Calculations on TiO [P-62m, hexagonal] with GGA-PBEsol yield a mean surface energy of the equilibrium shape of 1.80 J/m², a share of the equilibrium shape on its main form of face of 56 %, a flatness of the equilibrium shape of 1.12, an elongation of the equilibrium shape of 1, a sphericity of the equilibrium shape of 0.93 and a formation energy of a 5 nm particle of -2.562 eV per atom.